DFT results

compound  space group  system  theory  result  experimental value
rock-salt CaTe  -  -  r²SCAN+rVV10  modulus of elasticity in shear 27.4 GPa; E 67.4 GPa  -
ordered GeTe0.5Se0.5  R-3m, #166  -  HSE  theoretical Eg 0.53 eV  -
Pd3Ge  I4/mcm  -  r²SCAN  modulus of elasticity in shear 48 GPa; E 131 GPa  -
lithiated spinel LiMnO2  -  -  r²SCAN  crystallographic density Dx 4.25 g/cm3; energy above the convex hull of competing phases 18 meV per atom; cohesive energy Ec 4.81 eV/atom  LiMnO2 (orthorhombic, Pmmn): density 4.2 g/cm³
LaCo3GeC  P6/mmm, #191  no spin  r²SCAN  volume per atom 12.8 Å³ per atom  -
CdGaSbS  R3m, #160  (11-20) surface  r²SCAN  surface energy per unit area 0.44 J/m²  -
antiperovskite Sr3BiN  -  (110) surface  r²SCAN  surface energy per unit area 0.74 J/m²  -
Ca3UAs4  I4/mmm, #139  -  r²SCAN+rVV10  magnetic moment 0.00 Bohr magnetons per atom  -
Ga2Si2O7  C2/m, #12  -  r²SCAN  magnetic moment 0.00 Bohr magnetons per atom  -
ordered Sr0.25Ca0.75O  Pm-3m, #221  -  r²SCANh  magnetic moment 0.00 Bohr magnetons per atom  -
Hf2MnSi2  P4/mbm, #127  -  r²SCAN  modulus of elasticity in shear 101 GPa; E 245 GPa  -
LaNiSi  I4_1md, #109  -  r²SCAN  magnetic moment 0.00 Bohr magnetons per atom  -